aqueous [Au(C3H4N2)(OH)(H2O)2]²⁺, square planar, singlet, ligand bound by 1 ring N, protonated at ring N; ligand, in any protonation state: pyrazole | ωB97M-V/SMD//B3LYP-D4 with no outer waters | Au–N(ring) WBI 0.50 | Au-OH bond order (Wiberg) 0.61 | lowest Au–OH2 Wiberg bond index 0.28 | highest Wiberg bond index (WBI) between Au and a coordinated water molecule 0.31